{"compound": "Mn4MoTa", "space_group": "P63/mmc, no. 194", "method": "GGA-PBE", "volume per atom [Å^3/atom]": 12.8}
{"compound": "YAlO3", "space_group": "R3", "method": "GGA-PBE", "remark": "doubtful: it includes the strain energy of another functional's geometry", "ΔE_f [eV per atom]": -3.13, "measured": "YAlO3 (perovskite, Pnma): formation enthalpy = -1813.4 kJ/mol, or -3.7589 eV/atom (298 K)"}
{"compound": "Ni3In2VO8", "space_group": "R-3m", "method": "PBE+U", "cell parameter a [Å]": 6.133, "c-axis lattice parameter [Å]": 15.12}
{"compound": "AgLi3Se2", "space_group": "Cmme, no. 67", "method": "PET-OMat-S (machine-learned potential)", "ΔE_f [eV per atom]": -0.74}